{"formula": "rhombohedral As2Se6S6", "sg": "R32, no. 155", "xc": "r2SCAN+rVV10", "average volume per atom [A^3/atom]": 28.4}
{"formula": "orthorhombic La3FeSb6", "sg": "C222, no. 21", "xc": "r2SCAN meta-GGA", "average volume per atom [A^3/atom]": 29.6}
{"formula": "cubic SrLaZn2", "sg": "Fm-3m, no. 225", "xc": "r2SCAN meta-GGA", "average volume per atom [A^3/atom]": 27.6}
{"formula": "tetragonal Eu3O3Br2", "sg": "P4/nmm, no. 129", "xc": "DFT (PBE)", "average volume per atom [A^3/atom]": 22.4}
{"formula": "orthorhombic Mn2TiRuO6", "sg": "Ibca, no. 73", "xc": "r2SCAN+U", "average volume per atom [A^3/atom]": 11.1}
{"formula": "monoclinic Cs2Cr7As6", "sg": "C2/m, no. 12", "xc": "DFT (PBE)", "average volume per atom [A^3/atom]": 21.7}
{"formula": "cubic WRe2Al", "sg": "Fm-3m, no. 225", "xc": "r2SCAN meta-GGA", "average volume per atom [A^3/atom]": 14.8}
{"formula": "GdGaWO6", "sg": "P21", "xc": "r2SCAN meta-GGA", "average volume per atom [A^3/atom]": 12.2}